Computed values

When orthorhombic Pb1 S1 Se1 Sn1 in Pmm2, No. 25 is calculated with r²SCAN+rVV10, the V/N is 26.1 A^3/atom.